Calculated properties

When wurtzite Zn0.67Mg0.33O with 2.08% of the anions replaced by S (stress-free, Zn32Mg16O47S SQS supercell, one configuration) is calculated with r2SCAN (remark: not checked against measurements), the lattice parameter a is 3.259 angstrom and the c lattice parameter is 5.193 angstrom.

When the gas-phase ion-pair formation e⁻ + SiH3Me → SiH2Me⁺ + H⁻ + e⁻ is calculated with ωB97M-V//ωB97X-D3(BJ) (remark: not checked against measurements), the thermochemical threshold at 0 K is 10.40 eV.

When an isolated neutral Kr–I atom pair (lowest electronic state obtained, classical binary collision, repulsive part of the potential only, energy in the centre-of-mass frame) is calculated with scalar-relativistic ωB97M-V (remark: not checked against measurements), the MTCS at 100 eV is 5.69 Å², the MTCS at 300 eV is 3.43 Å², the MTCS at 1000 eV is 1.85 Å² and the MTCS at 3000 eV is 0.964 Å².

We ran ωB97M-V/SMD//B3LYP-D4 on the reaction H2O2 + InCl2(AsH2)(H2O) → H2O + InCl2(OAsH2)(H2O) in aqueous solution (undissociated solutes at 1 mol L⁻¹ in pure water, no explicit solvent molecules) (remark: checked against only a few measurements) and found that its Gibbs free energy of reaction at 25 °C is -260.7 kJ/mol and its electronic reaction energy is -270.8 kJ/mol.

We ran r2SCAN on an O atom (bonded to 4 In; 3.55 Å from the defect) at an O vacancy (charge +2; the missing O was bonded to 3 In; nearest metals In at 2.3 Å, In at 2.5 Å, In at 2.6 Å, In at 2.6 Å and Ga at 3.5 Å) in amorphous In-Ga mixed oxide with a molar In-to-Ga ratio of 3:1 (remark: not checked against measurements; a learned potential made the glass; without the cell's charged background, about 0.2 eV higher per unit of positive charge; with the core hole its sign may differ) and found that its initial-state ΔBE(O 1s) vs. the O mean in the defect-free film is 0.17 eV and its initial-state O 1s core-level shift (CLS) from the same atom's binding energy in the pristine structure is -0.24 eV.

We ran r2SCAN-D4/SMD//B3LYP-D4 on the two-HF pathway for In–O cleavage in the In(OH)2(H2O)-OIn(OH)2(H2O) model of In2O3 in aqueous solution (route starting with metal binding of the new group, in 1 M pre-associated etchant with 3 extra explicit solvent waters) (remark: this method missed its lab check; the change with temperature is unreliable; the metal has fewer neighbors than in many solids, so may react far more easily than its film; the metal may hold too few waters; ωB97M-V's barriers on metals are below measured ones; forms with a further bridge, which can be much lower, were left out) and found that its log10 k (Eyring, per bond, k in s⁻¹, 80 °C, 1 M preassociated etchant) is 7.3.

When In_i migration in rutile SnO2 [P42/mnm, no. 136] (path: the lowest for long-range travel along one line, charge +3) is calculated with r2SCAN (remark: a rival form or path lies close; not checked against measurements), the migration energy Em at ΔV/V0 = -1.5% (hydrostatic) is 0.386 eV, the migration energy Em at ΔV/V0 = +1.5% (hydrostatic) is 0.375 eV, the activation energy for migration under -2% biaxial strain in the (001) plane is 0.417 eV, the activation energy for migration under +2% biaxial strain in the (001) plane is 0.335 eV, the lowest migration barrier over all orientations with uniaxial stress along [100] giving -1% strain is 0.455 eV and the lowest migration barrier over all orientations with uniaxial stress along [100] giving +1% strain is 0.447 eV.

We ran r2SCAN+rVV10//rev-vdW-DF2 on the elementary step Ir(CO)* + * → Ir* + CO* on Ir(211) (remark: this method puts whole depositions too far uphill) and found that its reaction energy E_rxn, non-interacting separate adsorbates is -0.07 eV.

When 4-methylamino-3-penten-2-one adsorbed on hydroxylated α-Al2O3(0001), with 15.3 bridging OH per nm² (coverage 0.73 per nm², intact) is calculated with HSE06-D3//r2SCAN+rVV10 (remark: not checked against measurements), the adsorption energy, defined as E(adsorbate/surface) − E(surface) − E(free adsorbate) is -1.06 eV.

We ran r2SCAN-D4/SMD//B3LYP-D4 on the aqueous cleavage of the Hf-O bond of Hf(OH)3-OY(OH)2(H2O) (a cluster model of doped or mixed HfO2) by HCl (route starting with metal binding of the new group, in 1 M pre-associated etchant with 3 extra explicit solvent waters) (remark: this method missed its lab check; includes the metal's uptake of water; the metal may hold too few waters; forms with a further bridge, which can be much lower, were left out) and found that its relative Gibbs energy of the pre-reactive complex (25 °C, separated reactants as zero) is -135.8 kJ/mol, its Gibbs free energy of the first transition state (Hf-Cl bond formation) relative to the separated reactants at 25 °C is -119.8 kJ/mol, its relative free energy of the pre-cleavage intermediate carrying a new non-aqua ligand on the metal (25 °C, sum of isolated reactants set to zero) is -146.4 kJ/mol, its free energy of the second transition state (Hf–O bond breaking) relative to the isolated reactants at 25 °C is -79.3 kJ/mol and its G(product complex) − G(separated reactants) at 25 °C is -92.3 kJ/mol.

We ran BEEF-vdW on rescaled rev-vdW-DF2 geometries on Si/Ti-terminated Ti5Si3(0001) with one Si atom 2.6 Å below the surface replaced by F (F moves off-site on relaxation) (remark: the same calculation in rev-vdW-DF2 missed its lab check on pure metals) and found that its E_sub (F from HF(g) − ½H2(g), Si to Si(s)) is 2.21 eV.

We ran ωB97M-V/SMD//B3LYP-D4 on the aqueous cleavage of the B-O bond of B(OH)2-OSi(OH)3 (a cluster model of borosilicate glass) by two HF (3 further explicit waters, etchant at 1 mol/L, its parts already together, associative path) (remark: this method missed its lab check) and found that its in vacuo electronic energy contribution to the free energy of activation at 25 °C is -24.8 kJ/mol, its continuum solvation contribution to the Gibbs energy of activation at 25 °C is 8.1 kJ/mol, its zero-point correction to the Gibbs free energy barrier at 25 °C is 6.5 kJ/mol, its thermal enthalpy component of the free energy barrier at 25 °C is -2.2 kJ/mol and its ΔG‡ − ΔH‡ at 25 °C (entropic term, −TΔS‡) is 60.0 kJ/mol.

When a C atom (bonded to O and 2 C, and to Co of the surface) of intact adsorbed hexafluoroacetylacetone (enol) on bare CoSi2(111), ending in a Si-Co-Si trilayer (coverage 0.91 per nm²) is calculated with r2SCAN+rVV10, the bond length d(C-O) is 1.41 angstrom, the lower end of the C–C bond-length range is 1.42 angstrom, the maximum bond distance r_max(C–C) is 1.52 angstrom, the distance from adsorbate C to the bonded surface Co atom is 2.07 angstrom and the height relative to the topmost heavy atom of the surface before adsorption is 1.7 angstrom.

When Ir⁻ formation via the gas-phase ion-pair process Ir(N2) + e → Ir⁻ + N2⁺ + e is calculated with ωB97M-V//ωB97X-D3(BJ) (remark: not checked against measurements; unsure, as CCSD(T) disagrees), the thermochemical threshold at 0 K is 15.37 eV.

We ran HSE06 on r2SCAN+rVV10 geometries on a free-standing (110) slab of monoclinic (P21/c) ZrO2 with 8 cation layers (O → NH substitution, 3 per 39 Å² on each side) (remark: not checked against measurements; sensitive to the arrangement of H; the k-mesh can miss a band edge) and found that its Eea relative to the bulk conduction-band edge (mean of both sides) is 0.80 eV.

When substitutional carbon on the silicon site in beta-Si3N4 [P63/m, no. 176] (charge -1, spin 1/2, about C1 symmetry, nucleus: Si with 4 N at 1.73 to 1.75 Å, 2.71 Å from the atom with the most spin) is calculated with r2SCAN on HSE06 geometries (remark: this charge is never the stable one; the isotropic part lacks core polarization), the isotropic HFCC of ²⁹Si is -25.6 MHz and the b(²⁹Si) (A∥ = a + 2b) is -2.43 MHz.